Calculated properties

crystal & space group & system & method & remark & result \\
\hline
freestanding (-111)-oriented monoclinic ZrO$_{2}$ (P21/c) thin film with a thickness of 6 cation layers & - & clean film with 2 Dy on the Zr sublattice and 1 O vacancy per cell (A = 44 Å²), Dy in the second-outermost cation layer & one-shot HSE06 on r²SCAN+rVV10 orbitals and geometries & the same calculation in r2SCAN+rVV10 missed its lab check; includes a move of the O vacancy to the surface & segregation energy of Dy from the film's middle, negative if favorable -0.508 eV per Dy \\
Ga-Zn-O in the amorphous phase (Ga:Zn at. ratio 5:1) & - & Zn atom (bonded to 4 O; 2.78 Å from the defect) at an O vacancy holding one H (charge +1; as H on metal; the missing O was bonded to 3 Ga; nearest metals Ga at 1.8 Å, Ga at 1.8 Å, Ga at 2.0 Å, Zn at 2.9 Å and Ga at 3.0 Å) & LAK on r²SCAN geometries & such values missed their lab check; a learned potential made the glass; the sign means little, as η is near 1 & C_Q(⁶⁷Zn) -12.1 MHz \\
third transition state in the aqueous cleavage of the Si-Si bond of SiH2F-SiH3 (a cluster model of silicon) by water (helped by H3PO4) & - & 3 further explicit waters, etchant at 1 mol/L, associative path; at this point: 2 H transfers & B3LYP-D4/C-PCM & - & Si(central)–Si(leaving) bond length 4.137 angstrom; imaginary frequency (absolute value) 689 cm-1 \\
hydroxylated α-Al2O3(1-102), with 4.1 terminal OH and 4.1 bridging OH per nm², after replacing 5.8 OH per nm² by F & - & 1.22 nm² cell & r²SCAN+rVV10 & a rebuilt layer, which a real surface needn't reach; from a provisional projection; the starting surface has a lower form & avg. ICOHP (Al–O back bonds, intact), before modification, surface Al binding 1 added F -4.54 eV; bond-averaged ICOHP for intact back bonds from surface Al with 1 added F to neighboring O, after modification -4.99 eV \\
Ni(CH$_{2}$CHCH$_{2}$)$_{2}$ on the Ni/Si-terminated (111) surface of NiSi at an initial Cl coverage of 5.2 atoms nm⁻² & - & lateral cell area: 1.16 nm² & rev-vdW-DF2 & this method missed its lab check on clean surfaces; the layer rearranges into a higher form than its reference, and a lower one may exist; the search may have missed a lower arrangement of the layer; it binds differently on the clean surface & change in adsorbate binding energy from the clean surface (positive = weakened, negative = strengthened) 1.52 eV \\
In-Ga-Zn oxide (amorphous, 1:3:6 metal atomic ratio) & - & O atom (bonded to 1 In, 1 Ga and 2 Zn; 2.84 Å from the defect) at interstitial H (charge -1; as H on metal; nearest metals Zn at 1.7 Å, Zn at 1.7 Å, Ga at 2.9 Å, Zn at 3.1 Å and Ga at 3.4 Å) & r2SCAN & not checked against measurements; a learned potential made the glass; usually not the lowest form at this charge; without the cell's charged background, about 0.2 eV higher per unit of positive charge; with the core hole its sign may differ & initial-state O 1s binding energy relative to the average for oxygen in the defect-free film -0.19 eV; initial-state chemical shift of the O 1s XPS binding energy from the same atom's defect-free value -0.12 eV \\
interstitial H atom near the interface of a SiO$_{2}$ layer on Si(110) & - & d = 5.2 Å from interface 2 into the a-SiO$_{2}$, q = +1: bonded to 1 O, q = -1: bonded to 1 Si, Fermi level at the valence-band maximum of Si, relative to H$_{2}$ molecules & HISS & one site in one model; its depth differs with its charge; not checked against measurements & defect formation energy in charge state -1 3.37 eV \\
ordered Hf$_{0.5}$Zr$_{0.5}$O$_{2}$ & Pc & W$_\text{Hf}$–H$_\text{i}$ center, N↑ − N↓ equivalent to 2 μB at q = -1 and 1 μB at q = -2, higher-lying local minimum at q = -2 & HSE06 & the host also self-traps holes; such energies were too low in their lab check & classical (Franck-Condon) emission energy for radiative hole capture at charge -2 3.50 eV \\
gaseous TeCl(NiPr2) & - & name: chloro(diisopropylamido)tellurium & ωB97M-V//ωB97X-D3(BJ) & - & energy change on structural relaxation of the anion after vertical electron attachment -1.23 eV \\
threefold-coordinated Si atom bonded to two N and one O, close to the Si$_{4}$O$_{5}$N$_{2}$/Si(001) interface & - & 1.9 Å into the amorphous Si4O5N2 from interface 1, total charge 0, reaction: Si• + H2S → Si-SH + H & HISS & one path at one site in one model; not checked against measurements & forward energy barrier 0.67 eV; activation energy for the reverse reaction, E$_{a}$,r 0.10 eV; reaction energy 0.58 eV \\
amorphous Ga2O3 & - & O atom (bonded to 3 Ga; 2.56 Å from the defect) at an O vacancy (charge +2; the missing O was bonded to 3 Ga; nearest metals Ga at 2.4 Å, Ga at 2.7 Å, Ga at 2.8 Å, Ga at 3.0 Å and Ga at 3.0 Å) & r2SCAN & not checked against measurements; a learned potential made the glass; without the cell's charged background, about 0.2 eV higher per unit of positive charge; with the core hole its sign may differ & initial-state O 1s binding energy relative to the average for oxygen in the defect-free film -0.19 eV; initial-state chemical shift of the O 1s XPS binding energy from the same atom's defect-free value 0.29 eV \\
aluminum nitride & - & Hf$_\text{Al}$–Va$_\text{Al}$ center, charge +1, spin 3/2, about Cs symmetry, nucleus: Al with 4 N at 1.87 to 1.89 Å, 1.89 Å from the atom with the most spin, mean of 2 alike & PBEsol on HSE06 geometries & the ground state is unsure & quadrupole coupling constant C$_{Q}$(²⁷Al) 3.59 MHz; atomic spin population (Voronoi partitioning) 0.005 electrons \\
SiO$_{2}$ on fully strained Si$_{0.5}$Ge$_{0.5}$(001) (a$_{∥}$ = a_Si) & - & Si dangling bond (backed by two Si and one Ge, a centre of the Pb family) with N in place of the Si near the interface, in the Si$_{0.5}$Ge$_{0.5}$, 0.9 Å away from interface 1 & r2SCAN & one site in one model; shallow levels aren't counted & defect charge q stable over the whole Si$_{0.5}$Ge$_{0.5}$ bandgap 0.00 e \\
adsorbate-free cubic-phase TaN(100) with structural distortion & - & Zr atom (bonded to 4 Cl, and to N and 2 Ta of the surface) of intact adsorbed ZrCl4, adsorption density 0.65 nm⁻² & PBEsol ΔSCF on r²SCAN+rVV10 geometries & not checked against measurements; the thin slab distorts; the surface is metastable, as it has a lower form; the slab is probably too thin, so it may be 0.4 eV off; less sure for a transition metal in a compound & Zr 3d5/2 BE shift from Zr with 4 bonded Cl neighbors in ZrCl$_{4}$ vapor (WF of the adsorbate-free surface added) -5.60 eV \\
outward diffusion of S at the Ru(10-10) surface & - & 1.4 S atoms/nm², from its most stable site 2.15 to 4.3 Å deep to that on the surface & r²SCAN+rVV10 on rescaled rev-vdW-DF2 geometries & not checked against measurements; metastable, as a structure with a displaced host atom lies lower; the saddle leads to a state with a displaced host atom; not the effective barrier, as the route passes a lower minimum that would trap the atom & transition-state energy relative to the initial state, excluding zero-point energy 0.11 eV \\
O interstitial in amorphous Ga-Zn-O (Ga:Zn = 1:2) & - & site mean, E$_{F}$ set to the CBM, μ = ½E(O$_{2}$) & HISS & a learned potential made the glass; not checked against measurements, and a related check on crystals missed & formation energy in charge state 0 0.74 eV; formation energy in charge state -2 -2.74 eV \\